Computed values

Calculations on a neutral molybdenum-on-vanadium antisite defect (Mo_V) in V2WMoS8 (space group P-6m2) (calculated in a cell of 36 atoms) with PBEsol+DMFT yield a largest persistent d-electron local moment in the paramagnet of 0.468 μ_B and a largest unscreened (instantaneous) d-shell local moment of 1.807 μ_B. Calculations on TiSnGe2O8 (space group Immm) with LDA yield an electron effective mass of 1.06 mₑ.